According to r2SCAN, TlBi2Se4 (space group R-3m, no. 166) (element: Bi) has an average screening-induced shift of the bismuth 4f7/2 level of 0.09 eV.